{"formula": "the gas-phase protolysis ScCp2Cl + N2H4 → Sc(NH2NH)Cp2 + HCl", "xc": "PW6B95-D3(BJ)//ωB97X-D3(BJ)", "remark": "the same calculation in ωB97M-V missed its lab check on transition metals' reaction enthalpies", "ΔHr(T = 298 K) [kJ/mol]": 84.7}